Relaxed structures from a DFT study of Ga on Hf's site near the interface of amorphous HfO2 on amorphous InGaZn4O7

They can include metastable forms and reference structures, such as a clean host or a free molecule. Learned potentials proposed many of the starting structures, and made any amorphous part.

A periodic cell (Ga23Hf79In22O314Zn88, charge +1), relaxed in HSE06:
526
Lattice="11 11 0 -11 11 0 0 0 26.5684" pbc="T T T"
O -6.625 8.563 0.138
O 4.422 8.584 0.068
O 2.959 6.456 0.63
O -0.049 7.099 0.552
O 2.931 17.437 0.639
O -0.066 18.102 0.561
In 1.495 2.504 0.812
In 1.493 13.508 0.84
O -4.246 8.939 0.945
O 6.79 8.937 0.888
O -1.283 9.488 0.876
O -1.28 20.484 0.876
Zn 0.176 21.769 1.03
Zn -3.665 7.079 1.11
Zn 0.15 10.789 1.053
Zn -3.636 18.074 1.103
O -4.84 5.525 1.314
O 1.903 9.981 1.339
O -4.825 16.536 1.324
O 1.314 4.463 1.428
Zn -8.152 8.344 1.441
Zn 2.883 8.364 1.379
Zn -5.074 12.755 1.407
Zn 5.894 12.77 1.433
O -9.155 9.934 1.545
In 7.985 10.489 1.549
O 5.184 10.947 1.482
O -5.848 10.951 1.534
O 1.265 15.454 1.475
In -3.022 10.476 1.587
O -0.117 1.581 1.981
Zn 4.427 6.031 1.961
O -0.123 12.572 2.023
Zn 4.414 17.013 1.972
Zn 3.339 11.057 2.136
Zn -0.83 7.902 2.18
Zn -7.69 11.047 2.171
O 7.833 12.421 2.232
Zn -0.83 18.918 2.196
O -3.163 12.403 2.298
O -8.364 12.864 2.441
Zn -5.479 9.134 2.54
Zn 5.553 9.13 2.472
O 2.634 12.857 2.466
O -5.596 14.204 2.55
O 5.404 14.208 2.597
Ga -1.687 2.346 2.728
O -2.105 4.106 2.675
Zn -4.084 4.351 2.698
O -2.111 15.105 2.71
Zn -4.09 15.351 2.719
O -2.567 7.229 2.782
O 4.22 7.819 2.848
Ga -1.689 13.348 2.773
O -2.568 18.227 2.791
O -6.788 7.79 2.877
Zn 1.486 5.17 3.174
Zn 1.472 16.155 3.217
O 3.466 5.423 3.596
O -3.963 9.946 3.591
O 7.047 9.943 3.561
O 3.453 16.405 3.616
Zn 0.993 1.842 3.689
O 0.125 6.499 3.653
Zn 0.995 12.84 3.721
In -7.252 14.212 3.707
In 3.74 14.198 3.74
O 0.115 17.483 3.682
O -0.735 9.166 3.915
O -0.74 20.15 3.926
O -7.013 10.578 4.028
O 3.96 10.597 4.01
In -1.954 5.686 4.111
In -1.962 16.695 4.144
O 1.735 3.527 4.398
Zn -2.785 8.656 4.412
Zn 8.212 8.665 4.436
Zn -5.222 11.244 4.402
Zn 5.769 11.178 4.417
O 1.735 14.516 4.449
O -1.035 1.868 4.47
O -1.029 12.881 4.51
O -3.906 4.87 4.618
Ga 3.618 7.053 4.591
O 2.189 8.363 4.584
O -3.923 15.889 4.632
Ga 3.61 18.037 4.606
O 2.182 19.342 4.606
Zn -0.861 10.942 4.717
Zn 10.149 10.931 4.714
Ga 0.408 7.944 4.77
Ga 0.396 18.933 4.79
O -5.977 13.103 5.036
O 5.023 13.066 5.04
O -9.728 11.305 5.086
O 1.266 11.304 5.114
Ga -8.272 10.027 5.174
Ga 2.732 10.037 5.188
Zn -4.625 14.383 5.534
Zn 6.369 14.359 5.49
O -2.718 7.183 5.658
O -5.948 7.397 5.69
O 5.039 7.404 5.702
O -2.727 18.189 5.692
O -0.953 4.953 5.844
Zn 1.055 4.681 5.875
Zn 1.044 15.68 5.922
O -0.96 15.963 5.888
Zn -1.429 3.051 6.072
Zn -4.48 6.147 6.065
O -2.109 10.439 6.106
O 8.903 10.411 6.099
Zn -1.429 14.064 6.112
Zn -4.485 17.165 6.094
O 2.374 6.09 6.228
O 2.379 17.087 6.275
O 6 10.834 6.41
O -4.996 10.889 6.402
Ga 1.187 1.349 6.639
O 0.084 7.946 6.575
O 0.074 18.927 6.593
Zn -5.643 9.006 6.727
Ga 1.18 12.349 6.669
O 7.774 13.416 6.726
Zn 4.663 12.309 6.763
Zn -6.331 12.362 6.777
O -3.227 13.441 6.751
O 0.474 2.999 6.902
Zn 5.319 8.951 6.854
O -7.704 9.5 6.887
O 3.273 9.504 6.909
Ga -3.31 11.539 6.941
Ga 7.689 11.499 6.932
O -5.639 15.533 6.917
O 5.361 15.526 6.892
O 0.466 13.997 6.953
In -1.533 6.562 7.298
Zn -0.824 9.584 7.332
O -8.146 12.131 7.384
O 2.851 12.121 7.408
In -1.549 17.573 7.359
Zn -0.822 20.572 7.377
Zn 3.707 5.345 7.471
Zn 2.005 7.685 7.546
Zn 3.702 16.304 7.496
Zn 1.977 18.672 7.554
O 0.117 0.304 7.714
O 0.1 11.308 7.741
O -3.355 5.527 7.981
O -3.387 16.569 8.05
O -4.662 8.355 8.334
In 6.584 14.668 8.414
O 6.28 8.358 8.466
Ga -8.331 10.476 8.462
Ga 2.659 10.47 8.507
O 5.231 13.042 8.492
O -5.784 13.085 8.533
In -4.446 14.734 8.487
Zn 0.649 3.908 8.693
O -0.311 5.6 8.719
O -1.651 8.418 8.713
O 7.736 11.259 8.738
Zn 0.619 14.919 8.748
O 3.482 6.899 8.781
O -3.3 11.291 8.754
O -0.348 16.594 8.792
O -1.613 19.413 8.769
O 1.46 20.113 8.839
O 2.605 4.173 8.94
O 1.455 9.103 8.875
O 2.597 15.167 8.908
O 3.476 17.907 8.862
Zn -7.689 13.384 9.249
Zn 3.32 13.377 9.214
Ga 0.272 0.928 9.446
Zn -6.373 8.365 9.419
Zn 5.759 11.508 9.511
Zn -5.216 11.556 9.54
Ga 0.251 11.959 9.469
In -4.254 6.468 9.584
O -6.766 10.277 9.556
Zn 4.567 8.316 9.683
O 4.181 10.259 9.659
In -4.228 17.524 9.703
O -0.283 2.606 9.793
In -3.337 9.367 9.789
O -8.919 11.805 9.82
O 2.052 11.817 9.832
In 7.714 9.361 9.865
O -0.33 13.62 9.854
O 5.345 15.929 10.033
O -5.65 15.971 10.118
In -0.159 8.956 10.207
In -0.056 19.949 10.305
In 3.294 5.584 10.441
Ga -0.718 5.95 10.446
O -0.875 10.91 10.415
O 10.16 10.9 10.429
Zn 8.264 12.382 10.421
O 7.366 14.163 10.391
Zn -2.768 12.401 10.479
O -3.668 14.162 10.466
In 3.291 16.526 10.456
Ga -0.752 16.964 10.528
O -4.941 7.999 10.819
O -2.563 6.147 10.861
O 6.187 8.084 10.977
O 6.871 11.067 11.033
O -2.573 17.146 10.956
O 0.461 7.205 11.068
O -4.118 11.02 11.085
O -6.966 13.142 11.131
O 4.058 13.155 11.061
O 0.541 18.143 11.095
Zn -5.468 14.405 11.428
Zn 5.567 14.396 11.368
O -2.102 8.908 11.471
In -7.546 11.002 11.492
O -2.006 19.86 11.509
Zn -2.555 4.294 11.606
O 3.708 7.38 11.587
In 3.381 11.061 11.554
Zn -0.25 2.648 11.74
O -0.536 4.594 11.696
Zn -2.597 15.328 11.692
Zn -0.284 13.671 11.809
O -0.591 15.604 11.799
O -9.222 9.792 11.856
O 1.659 9.973 12.031
Zn 1.992 8.089 12.102
O 2.28 15.649 12.091
O 3.741 17.894 12.109
O 2.39 4.744 12.16
Zn -1.579 10.651 12.243
Zn 2.067 18.939 12.186
Zn 9.467 10.624 12.287
O 9.071 12.714 12.271
Zn 2.66 2.725 12.41
O -1.966 12.628 12.36
Zn 2.722 13.731 12.42
Zn -2.686 7.405 12.524
Ga -5.802 7.959 12.521
Ga 5.144 8.033 12.608
O -6.227 9.74 12.592
O 4.844 9.863 12.781
Zn -4.595 10.805 12.949
Zn 6.338 11.098 12.866
Zn -2.686 18.675 12.869
O 0.974 1.847 12.988
O 0.99 12.917 13.01
Zn 0.58 5.502 13.065
Zn 0.554 16.485 13.141
O 5.125 15.07 13.193
O -5.894 15.037 13.271
O -4.441 7.08 13.412
O -2.805 4.228 13.544
O 6.494 7.113 13.53
O -7.397 11.825 13.526
O 3.716 12.044 13.465
Zn -9.638 10.819 13.565
O -2.837 15.133 13.63
Zn 3.481 16.187 13.607
O 1.385 7.21 13.71
Zn 1.051 10.923 13.72
O 8.017 10.558 13.771
O -4.526 12.636 13.819
O 6.54 12.843 13.77
Ga 8.289 13.4 13.834
O 1.424 18.146 13.826
O -0.402 20.979 13.76
Zn 3.405 4.924 13.864
O -1.465 6.709 13.893
O -0.806 10.025 13.886
Ga -2.788 13.294 13.942
Zn -4.513 5.155 13.957
Zn -4.498 16.141 13.95
O -1.492 17.76 14.153
Zn -0.291 8.174 14.304
O -3.82 9.625 14.302
O 2.811 3.074 14.426
O 2.931 14.26 14.437
O 8.145 9.317 14.514
Zn -0.192 19.157 14.539
O -0.048 4.351 14.623
O 4.357 7.975 14.584
Zn -6.893 10.2 14.647
Zn 4.013 10.351 14.592
Hf -6.295 13.189 14.713
Hf 4.801 13.34 14.691
O -0.114 15.322 14.724
O -6.458 8.226 14.775
Hf 0.879 2.607 14.989
O -8.817 9.706 15.022
O 2.198 9.755 14.961
Hf 1.105 13.737 14.995
O -1.437 1.951 15.119
Hf -1.735 5.294 15.34
Hf 9.505 10.81 15.323
O -1.726 12.563 15.263
Hf 2.466 7.68 15.415
Hf -2.258 10.377 15.384
O 2.841 5.693 15.532
Ga 5.977 7.46 15.49
Hf -4.489 7.889 15.534
Hf -1.788 16.243 15.451
O 3.178 16.751 15.467
Hf 2.619 18.677 15.48
O -3.749 5.944 15.617
O 0.973 11.896 15.613
O 0.613 0.689 15.653
O -3.835 16.956 15.691
O 4.948 11.62 15.921
O 0.568 7.953 16.134
O -2.538 8.385 16.126
O -6.272 11.667 16.071
O -6.048 14.7 16.085
O 5.093 14.777 16.107
O -2.853 3.813 16.262
O -2.949 14.723 16.288
O 0.783 18.576 16.329
O 7.823 11.5 16.359
O -3.532 11.492 16.529
O -0.73 20.479 16.541
O -0.762 10.019 16.622
O 1.679 3.249 16.765
O 6 8.84 16.76
O 1.807 14.346 16.825
O 5.08 6.4 16.943
Hf 1.291 10.297 16.879
Hf -9.636 10.242 16.975
O -1.195 6.031 17.146
O -5.607 6.6 17.052
O -5.111 9.118 17.052
Hf 3.263 4.599 17.204
O 2.866 8.727 17.203
Hf 3.391 15.637 17.166
O -8.068 8.8 17.265
Hf 6.122 10.786 17.349
Hf 8.685 13.166 17.323
O -1.318 16.978 17.284
Hf -4.414 4.798 17.411
Hf -2.312 13.01 17.363
Hf -4.526 15.724 17.351
Hf -0.958 8.058 17.466
Hf -5.166 11.079 17.682
Hf -0.529 18.763 17.813
O -8.966 11.734 18.019
O -0.796 0.91 18.072
O 2.003 11.702 18.056
O -0.814 14.424 18.111
O -0.821 3.469 18.164
Hf -6.502 7.934 18.245
Hf 4.411 7.857 18.16
O -0.772 11.988 18.282
O 2.926 6.216 18.413
O 7.249 13.978 18.399
O 2.994 17.244 18.351
Hf 0.881 2.274 18.478
Hf 0.946 13.297 18.481
O -6.158 15.236 18.503
O 4.893 15.315 18.545
O -3.467 14.215 18.626
O 0.303 9.383 18.651
O -3.543 16.888 18.739
O 0.407 20.489 18.732
O -3.31 5.908 18.78
O 4.896 9.863 18.752
O 7.55 11.338 18.816
O -2.207 19.614 18.772
O -2.289 8.746 18.919
O -3.358 11.568 18.929
O -6.217 9.886 19.026
O 2.301 3.784 19.139
Hf -1.465 5.145 19.245
O -5.837 12.496 19.228
O 5.141 12.558 19.239
O 2.352 14.799 19.198
Hf -1.903 15.753 19.248
O 0.274 6.839 19.374
O 0.519 18.066 19.428
Hf 9.383 10.562 19.504
Hf -1.574 10.626 19.604
O 5.553 7.424 19.797
O -5.352 7.439 19.884
Hf 1.807 5.631 20.144
Hf 7.628 7.66 20.15
Hf -6.801 14.219 20.099
Hf 4.198 14.189 20.095
Hf 1.889 16.66 20.105
Hf -3.329 7.718 20.32
Hf 7.161 12.989 20.288
O -2.397 3.717 20.449
Hf 1.073 8.726 20.367
Hf 4.426 10.943 20.385
O 0.598 1.996 20.477
O 2.462 10.231 20.502
O 0.795 12.922 20.476
Hf -3.756 12.995 20.532
Hf 1.144 19.821 20.519
O -8.581 10.387 20.59
Hf -6.62 10.977 20.598
O -0.094 15.661 20.584
O 2.712 7.503 20.708
O 8.997 12.171 20.665
O -2.019 17.371 20.737
O 2.817 18.576 20.698
O -0.069 4.656 20.758
O -1.902 12.184 20.889
O -2.392 14.655 20.856
O -2.002 6.44 20.97
O 8.332 9.501 21.147
O -0.071 10.314 21.071
O 5.888 14.403 21.133
O -5.115 14.466 21.112
O -0.16 21.352 21.052
O 3.492 4.878 21.226
O 3.409 12.568 21.199
O -7.642 12.689 21.17
O 3.546 15.959 21.225
O -2.607 9.544 21.288
O 6.206 11.458 21.329
O -4.791 11.436 21.412
Hf -1.035 2.749 21.555
Hf -0.713 13.702 21.568
Hf -6.295 7.4 21.724
Hf 4.686 7.383 21.676
O 4.774 9.432 21.776
Hf -9.423 11.795 21.834
Hf 1.698 11.608 21.864
O -6.309 9.454 21.961
O 6.754 7.918 22.072
O -0.009 7.975 22.084
O -0.105 18.915 22.075
O -4.268 8.015 22.189
Hf -0.846 16.841 22.33
O 1.349 16.878 22.278
O 1.391 5.872 22.366
Hf -0.792 5.892 22.523
O -5.196 5.889 22.648
Hf 6.659 9.968 22.596
O 7.87 13.503 22.632
O 5.678 5.883 22.653
Hf -4.423 10.027 22.802
O -3.499 13.329 22.763
O 1.683 3.081 22.901
O -9.482 9.62 22.925
Hf -1.119 9.842 22.857
O -0.09 12.138 22.91
O 1.68 14.207 22.896
Hf -1.057 20.832 22.865
O -0.167 1.114 22.959
O 1.724 9.708 23.032
Hf -4.483 15.077 23.003
Hf 6.546 15.055 22.965
Hf 2.911 15.632 23.149
O -0.705 3.917 23.21
Hf 2.88 4.536 23.155
O -0.71 14.932 23.178
O -2.743 16.507 23.324
O 3.59 7.362 23.385
O 3.542 18.184 23.365
O -2.709 5.459 23.475
Hf 1.569 7.69 23.463
O 8.306 10.877 23.457
Hf 1.487 18.603 23.483
O -2.712 10.84 23.62
O -6.396 14.446 23.641
O 4.6 14.49 23.623
O -8.507 11.851 23.705
O -2.135 8.225 23.775
O 2.367 11.978 23.824
O -2.185 19.297 23.79
Hf -3.885 7.054 24.112
Hf -3.882 18.072 24.071
O 5.743 11.627 24.2
O -5.296 11.492 24.254
O 6.087 8.893 24.413
Hf 0.466 2.44 24.508
O -0.032 6.695 24.491
O -4.955 8.834 24.54
Hf 0.559 13.417 24.5
O -0.076 17.696 24.506
Hf 7.742 12.454 24.597
O -0.196 9.652 24.727
Hf -3.276 12.494 24.682
O 2.473 5.638 24.827
Hf 4.09 12.863 24.841
O 2.387 16.673 24.84
O -0.21 20.654 24.756
Zn -1.886 4.112 24.91
Hf -9.152 10.395 24.941
Hf -6.924 12.819 24.853
O 7.16 14.523 24.94
Zn -1.825 15.121 24.888
O -1.454 13.052 25.036
O -3.748 14.624 24.988
O -1.485 2.082 25.124
Hf 1.876 10.393 25.056
O 5.624 6.096 25.241
O 2.174 19.402 25.239
O -5.408 6.083 25.254
O 2.116 8.354 25.309
Hf 3.924 7.113 25.446
O 2.389 2.865 25.514
Hf -7.107 7.115 25.472
Hf -1.134 8.088 25.647
O 2.406 13.914 25.567
O -0.013 4.092 25.734
O 3.709 11.002 25.738
O -0.015 15.06 25.739
Hf -1.167 19.082 25.652
O -7.364 10.999 25.806
O -2.802 7.003 25.918
O -2.811 17.96 25.884
O 0.835 0.852 26.004
Hf 5.593 10.148 26.014
O 0.831 11.877 26.049
Hf -5.467 10.136 26.106
O 7.323 11.31 26.249
O -3.751 11.359 26.344
O -5.826 13.564 26.326
Zn -5.054 15.39 26.28
Zn 5.899 15.37 26.258
Hf 1.097 5.646 26.376
O 5.101 13.581 26.385
Hf 1.057 16.619 26.412
